DFT results

MgInH5 in Immm by SevenNet-l3i5 (machine-learned potential) -> E_f 0.21 eV atom⁻¹